Calculated properties

Calculations on YAg2ScO4 (Pnnm) with DFT-r2SCAN yield a ΔH_f of -2.47 eV/atom. Calculations on Cu2AtI (I-42d) with DFT-r2SCAN yield a ΔH_f of -0.09 eV/atom. Calculations on GaNb3N6 (P-3m1) with DFT-r2SCAN yield a ΔH_f of -0.85 eV/atom. With DFT-r2SCAN, we obtain for MgAl3GeN5 (P21) a ΔH_f of -1.26 eV/atom. With DFT-r2SCAN, we obtain for Zn2ZrGeN4 (Pmn21) a ΔH_f of -0.68 eV/atom. With DFT-r2SCAN, we obtain for Cu2NiS2 (P-421m) a ΔH_f of -0.31 eV/atom. Calculations on Ge7S12F4 (P-4) with r2SCAN+rVV10 yield a ΔH_f of -0.86 eV/atom. Calculations on BeGe2P2 (I41/amd) with r2SCAN+rVV10 yield a ΔH_f of -0.23 eV/atom. With r2SCAN+U, we obtain for CrGe2O6 (Fdd2) a ΔH_f of -1.95 eV/atom. With DFT-r2SCAN, we obtain for TiSi2N4 (Pnma) a ΔH_f of -1.26 eV/atom. With DFT-r2SCAN, we obtain for SrCr4N4 (I4/m) a ΔH_f of -0.72 eV/atom. With r2SCAN+U+rVV10, we obtain for BiCoGeO5 (P21/c) a ΔH_f of -1.46 eV/atom.